rev-vdW-DF2 run on N2H4 on MeCp-covered Rh(111) (MeCp coverage 1.9 nm⁻²), 1.57 nm² cell finished: shortest bond from adsorbate N to surface Rh = 2.12 Å, N-H bond length within the adsorbate = 1.03 Å, N-N bond length within the adsorbate = 1.46 Å